DFT results

Within DFT-r2SCAN, Th₃N₄ (thorium(IV) nitride) in #166 is found to have an average atomic basin volume of thorium from Bader analysis of 19.2 Å3 and an average atomic basin volume of nitrogen from Bader analysis of 15.3 Å3.